First-principles data

## VTaNbC$_{3}$ (vanadium tantalum niobium carbide) (P3m1), Vac$_{\mathrm{Ta}}$ (q = 0) defect (site 2 of 2), 48-atom cell
BEEF-vdW results
N(E) within ~0.4 eV of E$_{F}$: 0.388 states/eV per atom

## Cu$_{2}$ZnAl$_{2}$ intermetallic (P2/c)
HISS results
N(E) within ~0.4 eV of E$_{F}$: 0.181 states/eV per atom